Task: estimate the HSE result for Rb3LiI8 [Cm, #8].
Answer: calculated band-gap energy 1.87 eV